Calculated properties

## GaLiSe4Zn2 (I-42m)
WC results
remark: doubtful: it includes the strain energy of another functional's geometry
formation energy from the elements: -0.76 eV per atom

## Cs2H4Mg (I4/mmm)
DFT (PBEsol) results
low-frequency dielectric constant: 8.8

## I4In2Sn (C2/m), at 1.5 GPa
DFT-LDA results
cell volume per atom: 33.8 A^3/atom

## Mo2Nb (Cmmm)
HSE06 hybrid DFT results
remark: doubtful: it includes the strain energy of another functional's geometry
formation energy from the elements: -0.11 eV per atom